Within r2SCAN meta-GGA, CrGa2Hf6Mn3N2 (space group R-3m) is found to have a D_calc of 11.06 g cm⁻³, an energy above the convex hull of competing phases of 20 meV atom⁻¹, an E_coh of 5.55 eV/atom and a DOS(EF) of 0.47 per eV per atom.
La2NbO5 (space group I4/m) was studied in r2SCAN meta-GGA, where its D_calc equals 5.99 g cm⁻³ and its E_coh equals 6.94 eV/atom.
Within r2SCAN meta-GGA, Hf3O4 (space group I-4m2) is found to have a D_calc of 11.94 g cm⁻³, an energy above the convex hull of competing phases of 443 meV atom⁻¹, an E_coh of 7.17 eV/atom and a DOS(EF) of 0.44 per eV per atom.
Cu4O4Ta (space group P2/c) was studied in r2SCAN meta-GGA, where its D_calc equals 7.17 g cm⁻³, its energy above the convex hull of competing phases equals 56 meV atom⁻¹, its E_coh equals 5.28 eV/atom and its DOS(EF) equals 0.03 per eV per atom.
Within r²SCAN+U, Mn2TiO5 (space group Cc) is found to have a D_calc of 4.69 g cm⁻³ and an energy above the convex hull of competing phases of 40 meV atom⁻¹.
CuMgMnPtSe4 (space group P-3m1) was studied in r²SCAN+rVV10, where its D_calc equals 7.06 g cm⁻³, its energy above the convex hull of competing phases equals 46 meV atom⁻¹, its E_coh equals 4.02 eV/atom and its DOS(EF) equals 0.15 per eV per atom.
LuZn3WN5 (space group P21) was studied in r2SCAN meta-GGA, where its D_calc equals 8.01 g cm⁻³ and its E_coh equals 4.75 eV/atom.
ordered W0.5Mo0.5N2 (space group F-43m) was studied in r2SCAN meta-GGA, where its D_calc equals 3.65 g cm⁻³ and its E_coh equals 5.66 eV/atom.
P3Sc2Y2Zr (space group Pnma) was studied in r²SCAN+rVV10, where its D_calc equals 4.67 g cm⁻³ and its DOS(EF) equals 0.60 per eV per atom.
Within GGA-PBEsol, AlFe3Zr2 (space group P63/mmc) is found to have a D_calc of 7.27 g cm⁻³, an energy above the convex hull of competing phases of -41 meV atom⁻¹ and a DOS(EF) of 0.66 per eV per atom.
Within r²SCAN+rVV10, CuPt4Sb3 (space group R-3m) is found to have a D_calc of 13.37 g cm⁻³, an energy above the convex hull of competing phases of 20 meV atom⁻¹, an E_coh of 4.98 eV/atom and a DOS(EF) of 0.43 per eV per atom.
SeTe2V3 (space group Cmcm) was studied in r²SCAN+rVV10, where its D_calc equals 6.36 g cm⁻³, its energy above the convex hull of competing phases equals 191 meV atom⁻¹ and its E_coh equals 4.34 eV/atom.
Within r2SCAN meta-GGA, Be3N3Sc (space group P63/mmc) is found to have a D_calc of 3.33 g cm⁻³, an energy above the convex hull of competing phases of 87 meV atom⁻¹ and an E_coh of 5.66 eV/atom.
Within r2SCAN meta-GGA, AgCrZr2 (space group I4/mmm) is found to have a D_calc of 7.07 g cm⁻³, an energy above the convex hull of competing phases of 198 meV atom⁻¹, an E_coh of 4.31 eV/atom and a DOS(EF) of 0.69 per eV per atom.
AsGeMn2 (space group P-6m2) was studied in r2SCAN meta-GGA, where its D_calc equals 6.39 g cm⁻³, its energy above the convex hull of competing phases equals 14 meV atom⁻¹, its E_coh equals 3.60 eV/atom and its DOS(EF) equals 0.36 per eV per atom.
CdNiO2 (space group Fd-3m) was studied in r²SCAN+U, where its D_calc equals 7.66 g cm⁻³ and its energy above the convex hull of competing phases equals 68 meV atom⁻¹.
InBS3 (space group Cm) was studied in r²SCAN+rVV10, where its D_calc equals 3.28 g cm⁻³, its energy above the convex hull of competing phases equals 78 meV atom⁻¹ and its E_coh equals 4.18 eV/atom.
Within r²SCAN+U, NiGaO3 (space group P-1) is found to have a D_calc of 5.73 g cm⁻³ and an energy above the convex hull of competing phases of 90 meV atom⁻¹.
GeSSe (space group I212121) was studied in r²SCAN+rVV10, where its D_calc equals 4.03 g cm⁻³, its energy above the convex hull of competing phases equals 4 meV atom⁻¹ and its E_coh equals 3.63 eV/atom. In experiments on GeSSe (β), the density is 3.6 g/cm³ (after shock compression).
BaGdO (space group P4/nmm) was studied in r2SCAN meta-GGA, where its D_calc equals 4.90 g cm⁻³, its E_coh equals 4.98 eV/atom and its DOS(EF) equals 0.494 per eV per atom.
OZn2 (space group Pm) was studied in r2SCAN meta-GGA, where its D_calc equals 6.22 g cm⁻³, its energy above the convex hull of competing phases equals 25 meV atom⁻¹, its E_coh equals 2.99 eV/atom and its DOS(EF) equals 0.08 per eV per atom.
GeO5W (space group P4/n) was studied in r²SCAN+rVV10, where its D_calc equals 6.71 g cm⁻³, its energy above the convex hull of competing phases equals 55 meV atom⁻¹ and its E_coh equals 5.91 eV/atom.
La2O5SrZn (space group Pbcm) was studied in r2SCAN meta-GGA, where its D_calc equals 6.59 g cm⁻³ and its E_coh equals 5.80 eV/atom.
ZnHfRuO6 (space group P212121) was studied in r²SCAN+rVV10, where its D_calc equals 7.33 g cm⁻³, its energy above the convex hull of competing phases equals 97 meV atom⁻¹, its E_coh equals 5.57 eV/atom and its DOS(EF) equals 0.31 per eV per atom.
Fe3GeTa2 (space group P63/mmc) was studied in r2SCAN meta-GGA, where its D_calc equals 12.22 g cm⁻³, its energy above the convex hull of competing phases equals -39 meV atom⁻¹, its E_coh equals 5.87 eV/atom and its DOS(EF) equals 0.88 per eV per atom.
Within r²SCAN+rVV10, PbGeI3 (space group P-3m1) is found to have a D_calc of 5.62 g cm⁻³, an energy above the convex hull of competing phases of 49 meV atom⁻¹, an E_coh of 2.76 eV/atom and a DOS(EF) of 0.04 per eV per atom.
CoRu7 (space group P-6m2) was studied in r2SCAN meta-GGA, where its D_calc equals 12.07 g cm⁻³, its energy above the convex hull of competing phases equals 77 meV atom⁻¹, its E_coh equals 6.02 eV/atom and its DOS(EF) equals 0.98 per eV per atom.
Within r2SCAN meta-GGA, AlGe2Mn2 (space group P4/nmm) is found to have a D_calc of 6.12 g cm⁻³, an energy above the convex hull of competing phases of 75 meV atom⁻¹, an E_coh of 3.68 eV/atom and a DOS(EF) of 0.41 per eV per atom.
CuO2Sr (space group P42/mmc) was studied in r²SCAN+U, where its D_calc equals 5.58 g cm⁻³ and its energy above the convex hull of competing phases equals 43 meV atom⁻¹. As measured, CuO2Sr (Cmcm) has a density of 5.32 g/cm³ (single crystal, X-ray density).
Within r²SCAN+rVV10, NiS4Sb2 (space group R-3m) is found to have a D_calc of 4.85 g cm⁻³ and an E_coh of 3.54 eV/atom.
Within r²SCAN+rVV10, ZrAg5As2 (space group P21/m) (no spin) is found to have a D_calc of 8.95 g cm⁻³, an E_coh of 3.77 eV/atom and a DOS(EF) of 0.284 per eV per atom.
Within r²SCAN+rVV10, Br4I2Sr (space group I4/mcm) is found to have a D_calc of 4.33 g cm⁻³ and an E_coh of 2.54 eV/atom.